Within DFT-PBE, Rb3Ge3Br2ClI6 in Cm, #8 ((001) in-plane biaxial strain of +1.5%, no out-of-plane cell relaxation) is found to have an effective mass of electrons of 0.09 mₑ.